Calculated properties

With HSE06 on r2SCAN geometries, we obtain for an H atom (of a hydroxyl; nearest O at 0.991 and 1.74 Å; its O has Zn at 2.02 Å (which has 4 O), Ga at 2.16 Å (5 O), In at 2.32 Å (6 O)) at interstitial H (charge +1; as a hydroxyl; nearest metals Zn at 2.4 Å, Zn at 2.5 Å, In at 2.6 Å, Ga at 2.9 Å and In at 3.0 Å) in non-crystalline InGaZnO4 formed by cooling at 3 kelvin per picosecond (remark: such values missed their lab check, which had only other elements; a learned potential made the glass; includes a lasting rearrangement of the glass) a ²H C_Q of 0.219 MHz and an EFG tensor asymmetry of 0.05.